Calculated properties

formula & case & method & remark & shortest bond from adsorbate I to surface Al [Å] \\
\hline
atomic I adsorbed on Al-terminated RuAl(100) precovered with 13.0 O per nm² & 1.07 nm² cell & rev-vdW-DF2 & the surface itself rearranges; the layer rearranges into a lower form than its reference; the layer has a lower arrangement that the search missed; may include a further rebuilding of the surface & 2.73 \\
atomic I adsorbed on Al-terminated D023-ZrAl3(110) & - & rev-vdW-DF2 & - & 2.76 \\